formula, symmetry, system, theory, smallest nearest-neighbour separation between rhodium atoms [Å], minimum interatomic distance r_min for Rh-Ni pairs [Å], minimum interatomic distance r_min for Rh-Al pairs [Å], smallest nearest-neighbour separation between nickel atoms [Å], minimum interatomic distance r_min for Ni-Al pairs [Å], smallest nearest-neighbour separation between aluminum atoms [Å]
cubic NiAl, Pm-3m, "rhodium atoms randomly occupying nickel lattice sites, Ni-site fraction 24%, overall site fraction 11.8/100", DFT (PBEsol), 2.87, 2.83, 2.49, 2.81, 2.44, 2.75